We ran DFT (PBEsol) on Ba3O2Se4Sr3 [C2] and found that its hole effective mass mh* harmonically averaged over directions is 0.475 mₑ.
We ran DFT-LDA on Cu2Ga2STe3 [C2] (remark: doubtful: the gap is so narrow that the bands may be inverted) and found that its hole effective mass mh* harmonically averaged over directions is 0.140 mₑ.